GGA-PBEsol predicts that CsHgScF₆ [P312, No. 149] has an average electron effective mass of 0.92 m0.
SCAN+rVV10 predicts that C₇H₆N₂ [P2₁, No. 4] (at 0.5 GPa) has an average electron effective mass of 2.84 m0.
HSE predicts that Sn₂BiNbO₆ [R3, No. 146] (+3% uniaxial strain along [11-20]) (remark: doubtful) has an average electron effective mass of 1.01 m0.
LAK predicts that H4SnNBr3 [R3] has an average electron effective mass of 0.70 m0.
WC gives KInC₂O₆ [R-3, No. 148] (remark: doubtful) an average electron effective mass of 0.95 m0.
HSE predicts that CsSr₂BiO₅ [Immm, No. 71] (on the lattice of RbSr2BiO5) has an average electron effective mass of 0.53 m0.
rev-vdW-DF2 predicts that Hf3ZrS8 [R-3m] has an average electron effective mass of 0.44 m0.
GLLB-SC predicts that Li₉BiSb₂ [Immm, No. 71] (-0.75% biaxial strain in the (001) plane) (remark: doubtful) has an average electron effective mass of 0.35 m0.
r²SCAN+D3(BJ) gives Hf2Sn3S4Se6 [P3m1] (-1.5% biaxial strain in the (0001) plane) an average electron effective mass of 0.49 m0.
HSE gives CaReF₆ [R-3m, No. 166] (remark: doubtful: two programs disagree under PBEsol) an average electron effective mass of 4.91 m0.
r²SCAN+rVV10 gives NiPtO4 [P-3m1] (-3% uniaxial strain along [0001], other dimensions held) an average electron effective mass of 1.19 m0.
r²SCAN predicts that Cs₂InCrBr₆ [Fm-3m, No. 225] (remark: not the ground state) has an average electron effective mass of 0.47 m0.
EV93 gives MgBe₄SSe₄ [R3m, No. 160] (+3% biaxial strain in the (10-10) plane) an average electron effective mass of 0.44 m0.
r²SCAN gives Ba₂ScTaO₆ [P4/mmm, No. 123] (remark: doubtful) an average electron effective mass of 0.47 m0.
GGA-PBEsol gives BaSnF₆ [Fm-3m, No. 225] (-0.8% biaxial strain in the (111) plane) an average electron effective mass of 0.73 m0.
vdW-DF3-opt1 predicts that Y₄Hf₃Si₃O₁₈ [Cm, No. 8] (remark: doubtful) has an average electron effective mass of 1.50 m0.